r2SCAN meta-GGA predicts that orthorhombic Mo3RhB3 [Cmcm, No. 63] has a bulk modulus B of 314 GPa. r2SCAN+rVV10 predicts that monoclinic La4P2TeS [P2/m, No. 10] has a bulk modulus B of 74 GPa. r2SCAN meta-GGA gives tetragonal ScRh2Sn [I4/mmm, No. 139] a bulk modulus B of 172 GPa. r2SCAN meta-GGA gives orthorhombic Y2Al3Sn4 [Cmce, No. 64] a bulk modulus B of 66 GPa. r2SCAN meta-GGA predicts that CaScAs [I4/mmm] has a bulk modulus B of 60 GPa. r2SCAN meta-GGA gives cubic Ca3AlO [Pm-3m, No. 221] a bulk modulus B of 55 GPa. r2SCAN meta-GGA predicts that cubic RuRhGaSi [F-43m, No. 216] has a bulk modulus B of 242 GPa. r2SCAN meta-GGA gives monoclinic Ca2ZnN2 [C2/m, No. 12] a bulk modulus B of 68 GPa. r2SCAN meta-GGA predicts that Zr2Te [Pnma] has a bulk modulus B of 111 GPa. r2SCAN meta-GGA gives hexagonal Sc6IrSb2 [P-62m, No. 189] a bulk modulus B of 83 GPa. r2SCAN+rVV10 predicts that triclinic C18H24O2 [P-1, No. 2] has a bulk modulus B of 14 GPa. r2SCAN meta-GGA predicts that BaCa3Au2 [C2/m] has a bulk modulus B of 23 GPa. r2SCAN meta-GGA predicts that MgNi2IrB [P4/mmm] has a bulk modulus B of 189 GPa. r2SCAN meta-GGA predicts that hexagonal Sc3GaO [P6_3/mmc, No. 194] has a bulk modulus B of 92 GPa. r2SCAN meta-GGA predicts that monoclinic Cr5Se8 [C2/m, No. 12] has a bulk modulus B of 42 GPa. r2SCAN meta-GGA gives hexagonal VIrSi [P-6m2, No. 187] a bulk modulus B of 212 GPa.